{"formula": "clean Ru(0001)", "case": "ordered monolayer of the phosphonic acid C4H11O3P (R-PO(OH)2 → RPO3H* + ½ H2, R = butyl), packing density 3.97 molecules/nm², 1 per supercell", "xc": "rev-vdW-DF2", "remark": "not checked against measurements", "energy of reaction per attached molecule starting from the unfunctionalised substrate and the gas (negative if downhill) [eV]": -2.30, "ΔE_rxn per unit area (vs uncoated surface + gas, negative if exothermic) [eV/nm²]": -9.1, "φ (uncoated substrate) [eV]": 5.35}